DFT results

With r²SCAN, we obtain for ScLuIn<sub>2</sub>O<sub>6</sub> (space group I-42m) a hole mass (harmonic mean over directions) of 0.787 m_e.
With SevenNet-l3i5 (machine-learned potential), we obtain for CdSnSb<sub>2</sub> (space group R3m) ((0001) biaxial strain, ε = -1.5%) a volume of 35.9 Å³/atom.